Computed values

- (101) surface of α-cristobalite SiO2 with 4.9 Q³ silanols per nm², reaction O-GaEt2* + N2O → O-GaEt(OEt)* + N2 (oxidant's insertion; following O-H* + GaEt3 → O-GaEt2* + C2H6; the grafted Ga is bonded to one O and one OH of the surface), periodic cell with a 1.63 nm² cross section: HSE06-D3(BJ)//r2SCAN+rVV10 with a CCSD(T) cluster correction (remark: not checked against measurements) activation barrier (from the adsorbed state) 2.00 eV, transition-state energy (relative to the separated reactants) 1.74 eV, reverse barrier (from the adsorbed products) 5.65 eV, overall barrier (largest rise from any state to a later one, desorption included) 2.00 eV